We ran r2SCAN on Zn4Ga (C2/m, No. 12) and found that its width of the energy range where the principal components of Re ε differ in sign is 0.00 eV and its mean imaginary part of the interband dielectric function from 800 to 2500 nm is 29.

When Ti2NbMo3 (Imma, No. 74) is calculated with r2SCAN, the width of the energy range where the principal components of Re ε differ in sign is 0.00 eV and the mean imaginary part of the interband dielectric function from 800 to 2500 nm is 41.